Simulation summary

Q: What does HSE06 give for Sr2ZrO2S2 (space group I4/mmm)?
A: The theoretical electronic band gap is 3.5 eV.

Task: estimate the r²SCAN result for monoclinic Sr3Ca3HfO8 (space group C2/m, monoclinic) (uniaxial [001] strain of -1%).
Answer: theoretical electronic band gap 4.4 eV

Task: estimate the r²SCAN result for monoclinic ordered Mg0.5Zn0.5Se0.5Te0.5 (space group Cc, monoclinic).
Answer: theoretical electronic band gap 2.4 eV

Q: What does HSE06 give for NiAs-type NbS (space group P63/mmc, hexagonal) (-2.25% [11-20] uniaxial strain, lateral dimensions fixed)?
A: The theoretical electronic band gap is 0.0 eV.

Task: estimate the WC result for orthorhombic PdPbS (space group Pca21, orthorhombic).
Answer: theoretical electronic band gap 0.0 eV

Task: estimate the GGA-PBEsol result for monoclinic WTiSn2Se8 (space group C2/m, monoclinic) ((001)-plane biaxial strain: -0.5%).
Answer: theoretical electronic band gap 0.0 eV

Q: What does HSE06 give for orthorhombic ScRhGa (space group Pnma, orthorhombic)?
A: The theoretical electronic band gap is 0.0 eV.

Task: estimate the GGA-PBEsol result for rhombohedral ordered AlSb0.5As0.5 (space group R-3m, rhombohedral).
Answer: theoretical electronic band gap 0.0 eV

Task: estimate the HSE06 result for orthorhombic Sr2TiSnO6 (space group Pmm2, orthorhombic).
Answer: theoretical electronic band gap 4.0 eV

Q: What does HSE06 give for orthorhombic Sc4P3S (space group Cmmm, orthorhombic) ((100)-plane biaxial strain: +1.6%)?
A: The theoretical electronic band gap is 0.0 eV.

Task: estimate the HSE06 result for cubic Rb2CaHgF6 (space group Fm-3m, cubic).
Answer: theoretical electronic band gap 5.3 eV

Task: estimate the Hartree-Fock result for hexagonal BaCaNH (space group P63mc, hexagonal) (+2.4% [0001] uniaxial strain, lateral dimensions fixed) (remark: doubtful: the step to a band edge, which was taken from another method's bands, may not hold here).
Answer: theoretical electronic band gap 8.7 eV

Task: estimate the r²SCAN result for trigonal Nb2Ru (space group P-3m1, trigonal).
Answer: theoretical electronic band gap 0.0 eV

Task: estimate the GGA-PBEsol result for hexagonal CoMo2Ru3 (space group P-6m2, hexagonal) (using the WMo2Ru3 cell parameters).
Answer: theoretical electronic band gap 0.0 eV

Q: What does GGA-PBEsol give for tetragonal MnCo2Tl3 (space group P4/mmm, tetragonal)?
A: The theoretical electronic band gap is 0.0 eV.

Task: estimate the WC result for orthorhombic CaZn (space group Cmcm, orthorhombic).
Answer: theoretical electronic band gap 0.0 eV